Computed values

ωB97M-V/SMD//B3LYP-D4 gives the aqueous cleavage of the Si-C bond of Si(OH)2-CH2 in the ring Si(OH)2CH2(SiH2CH2)2 (a cluster model of SiC or SiCO) by HF (3 additional explicit water molecules, 1 M etchant, associative mechanism) (remark: this method missed its lab check; the change with temperature is unreliable; a lower path may exist) a Gibbs energy barrier at 80 °C (largest rise from the reactants or any minimum reached first) of 180.2 kJ/mol and a log10 of the Eyring rate per bond in s⁻¹ (80 °C, 1 mol/L of etchant) of -13.8.
HISS gives a Si dangling bond (backed by three Si, a centre of the Pb family) with added Cl near the interface of Si2N2O on (001)-oriented Si (0.9 Å on the silicon side of interface no. 1) (remark: one site in one model; shallow levels aren't counted; a lower structure may be missing) a stable charge across the gap of Si of 0.00 e.